Calculated properties

[r2SCAN+rVV10] C16H19NO (P-1, triclinic): electrons per atom (filled shells, C 2p) = 2.9, band centre from the valence band top (filled shells, C 2p) = -4.91 eV, electrons per atom (filled shells, H 1s) = 0.7, band centre from the valence band top (filled shells, H 1s) = -5.49 eV, electrons per atom (filled shells, O 2p) = 4.7, band centre from the valence band top (filled shells, O 2p) = -3.29 eV
[r2SCAN] HfZrCoCu (Amm2): electrons per atom (filled shells, Cu 3d) = 9.6, band centre from the Fermi level (filled shells, Cu 3d) = -3.91 eV